Calculated properties

At the r²SCAN on r²SCAN+rVV10 geometries level, a free-standing (110) film of 8 cation layers cut from polar orthorhombic (Pca21) ZrO2 (polar axis c, at +3% biaxial strain, bare) (remark: not checked against measurements) shows a surface formation energy (mean of both faces, relative to the equally strained crystal) of 1.51 J/m^2, a formation energy from unstrained monoclinic (P21/c) bulk of 574.5 meV per cation, an energy of the corresponding bulk at the same strain with respect to unstrained monoclinic (P21/c) bulk of 109.4 meV per cation and a vacuum-level difference ΔE_vac between the two sides (absolute value) of 0.00 eV.
At the GGA-PBEsol level, the (553) surface of TiN (Fm-3m) (unreconstructed, vicinal to N-ended (111), lowest-energy edge termination in PBEsol at midway chemical potentials, whose least coordinated atom is N with 3 neighbours, with 0.67 fewer N atoms per period than the crystal and its terraces would have) (remark: not checked against measurements) shows a surface formation energy (chemical potentials midway between the pure elements' limits) of 3.44 J/m^2.
At the one-shot HSE06 on r²SCAN+rVV10 orbitals and geometries level, a freestanding (101)-oriented HfO₂ thin film 6 cation layers thick, cut from the ferroelectric orthorhombic Pca2_1 phase (polar axis c, with 3 H2O taken up on each face and 1 × (H⁺ taken off on the positive face and H⁺ added on the negative face) per 36 Å² cell) (remark: not checked against measurements) shows a surface formation energy (mean of both faces, relative to the crystal and free H2O at 0 K) of -0.03 J/m^2, a relative energy ΔE taking the bulk m-phase (P21/c) and isolated H₂O at 0 K as zero of 60.9 meV per cation, a ΔE_bulk of the parent phase relative to the m-phase (P21/c) of 71.9 meV per cation and a ΔE_ads per cell for H₂O on the clean film (negative for exothermic adsorption) of -8.913 eV.
At the LDA on r²SCAN+rVV10 geometries level, a cubic ZnO (110) slab model (rock salt, Fm-3m, 9 cation layers, no substrate) (bare) (remark: not checked against measurements) shows a surface formation energy (mean of both faces) of 1.83 J/m^2, a total energy minus that of bulk wurtzite (B4, P63mc) of 543.2 meV per cation, an energy of the crystal that it was cut from relative to the bulk wurtzite (P63mc) phase of 216.6 meV per cation and a vacuum-level difference ΔE_vac between the two sides (absolute value) of 0.00 eV.